Computed values

CaTa2N4 (Cmcm, no. 63) was studied in r²SCAN, where its E_f equals -1.4 eV atom⁻¹. Sc4Ru7Ge6 (Im-3m, no. 229) was studied in r²SCAN, where its E_f equals -0.7 eV atom⁻¹. Within r²SCAN+U, Ga4V2O9 (C2/c) is found to have an E_f of -2.3 eV atom⁻¹. Experiment gives V2O5 (Pmmn) a formation enthalpy of -1558 kJ/mol (298 K). β-V2O5 was studied in HSE06+D3, where its E_f equals -2.2 eV atom⁻¹.